{"formula": "rhombohedral MgZr₂", "sg": "R3̄m, #166", "xc": "r2SCAN meta-GGA", "volume per atom [Å^3/atom]": 23.5}
{"formula": "monoclinic CdSe₃Zn₂", "sg": "Cc, #9", "xc": "r2SCAN meta-GGA", "volume per atom [Å^3/atom]": 24.6}